First-principles data

Within r2SCAN shifted to the HSE06 gap, Tl2SiF6 (space group Fm-3m) is found to have a photon energy at which the direct absorption coefficient reaches 10 μm⁻¹ of 6.25 eV, a 589 nm absorption coefficient due to k-conserving transitions of 0.00 per μm and a η_max of an ideal 0.5 μm thick solar cell (direct transitions only) of 0.0 %.